Simulation summary

At the DFT (r2SCAN) level, Y3Ir9Sn3Si2 (space group P-62m) shows a formation energy from the elements of -0.8 eV atom⁻¹.